DFT results

| crystal | case | method | remark | activation barrier (from the adsorbed state) [eV] | transition-state energy (relative to the separated reactants) [eV] | overall barrier (largest rise from any state to a later one, desorption included) [eV] |
|---|---|---|---|---|---|---|
| a-SiO2 with 4.1 OH/nm² | etch step (*O)3Si(OH) + HCl(g) + H2O(g) → (*O)3SiCl + H2O(g) + H2O(g) (HCl replacing OH, with H2O as the proton's relay), Si site with initial Si–O bond lengths of 1.59, 1.61, 1.64 and 1.65 Å, cell area 1.45 nm² | RPBE//r2SCAN+rVV10 | r2SCAN+rVV10 missed its lab check on barriers; a higher saddle may lie on the way; one patch of a glass that a learned potential made; one site of one small amorphous model; the saddle covers only a later part of the step; the surface is metastable, as it has a lower form | 1.18 | 0.67 | 1.18 |